Computed values

| crystal | symmetry | theory | result |
|---|---|---|---|
| GaTaO4 | Cmmm | r²SCAN | convex hull distance ΔE_hull 30 meV per atom; cohesive energy per atom 6.35 eV/atom; density 8.01 g/cc; ΔEf with SOC -2.655 eV/atom |
| Ca2Br3Cl | P-3m1 | r2SCAN+rVV10 | convex hull distance ΔE_hull 12 meV per atom; cohesive energy per atom 4.11 eV/atom; density 3.15 g/cc |